N18Ta35W (Cm), (111) face by GGA-PBEsol -> surface energy 2.89 J/m²
AlGePd2 (P2_1), (010) face by r²SCAN -> surface energy 0.99 J/m²
AgTe3 (Im-3m), (100) face by r2SCAN+rVV10 -> surface energy 0.37 J/m²
Ge6In14NiS28 (P-1), (001) face by r²SCAN -> surface energy 0.24 J/m²
La6Zn2O6Te2Se3 (Imm2), (001) surface by r²SCAN -> surface energy 0.70 J/m²
alpha-copper(II) orthovanadate, (001) face by r2SCAN+U -> surface energy 0.59 J/m²
AuBaInS3 (Cmcm), (131) face by r2SCAN+rVV10 -> surface energy 0.40 J/m²
Ba4OZn (P4/nmm), (001) face by r²SCAN -> surface energy 0.24 J/m²
Ba6Lu2Al4O15 (P2/c), (001) surface by r²SCAN -> surface energy 1.21 J/m²
Ba2F5Tl (Cm), (021) face by r2SCAN+rVV10 -> surface energy 0.46 J/m²
AlRu2W (Fm-3m), (110) face by r²SCAN -> surface energy 2.09 J/m²
KNb3O9Pd (Pnc2), (110) face by r²SCAN -> surface energy 0.88 J/m²
Ta5GaSi3 (Pnma), (301) surface by r²SCAN -> surface energy 2.21 J/m²
BaSb2Te4 (Cmcm), (001) surface by r2SCAN+rVV10 -> surface energy 0.32 J/m²
BiORb3 (Cm), (20-1) face by r2SCAN+rVV10 (remark: may be polar) -> surface energy 0.24 J/m²
Cu4GeS6Si (Pc), (100) face by r²SCAN (remark: may be polar) -> surface energy 0.49 J/m²